With SG4, we obtain for a Bi_Te center (site 4 of 7) in Cd2 Hg4 Te7 Zn1 in Cm (1/21 substitution) a substitution energy of 1.82 eV.
Calculations on a (100) film of Al2BP3 (about 7 Å thick (on the ordered crystal's own axes)) with HSE06 yield a computed band gap of 1.60 eV.
With mBEEF, we obtain for a neutral Mo_Cr center in Cr1 Mo7 in R-3m (32-atom supercell, Cr-rich conditions) (remark: doubtful: it includes the strain energy of another functional's geometry) a formation energy of -0.77 eV.
Calculations on a Cd_Tl center (4-fold site) in TlSe-type thallium monosulfide (1/16 substitution) with r2SCAN yield a substitution energy of -0.23 eV.
Calculations on the (100) surface of MgSc2Sn2 in P4/mbm (7.4 Å film) with PBEsol yield a surface energy of 1.21 J/m2.
With r2SCAN+D3(BJ)-ATM, we obtain for a nanosheet of Ge1 In1 S3 in C2/m (1 layer thick) an electron affinity of 4.67 eV.
Calculations on Cd1 Cs1 K1 O4 Pb1 in P2/m with r2SCAN (remark: doubtful) yield a hole mass (harmonic mean over directions) of 1.221 m_e.
Calculations on a neutral Rh_Mn center in Mn1 Rh2 Zr1 in P4/mmm (32-atom simulation cell) with PBEsol (remark: not the ground state) yield a mean outward shift of the defect site's first shell of neighbours of -0.010 Å and a largest shift of a host atom of 0.166 Å.